Computed values

With MS1, we obtain for a neutral vacancy on the vanadium sublattice in Mg2VO3 (space group Immm) (48-site supercell) a net spin moment of the cell of 1 μB and a largest spin moment on one atom of 2.548 μB.
Calculations on substitutional titanium on the yttrium site in Y3MoO6 (space group R-3) (16.7% Ti-doped) with LDA+U yield a net spin moment of the cell of 7 μB and a largest spin moment on one atom of 2.297 μB.
Calculations on substitutional chlorine on the oxygen site (site 2 of 3) in La2WO6 (space group P2_1/c) (4.17% Cl-doped) with AM05 yield a net spin moment of the cell of 1 μB.
Calculations on substitutional arsenic on the oxygen site (4-fold site) in YVO3 (space group Pnma) (1 in every 24 substituted) with DFT-r2SCAN yield a net spin moment of the cell of 15 μB and a largest spin moment on one atom of 1.602 μB.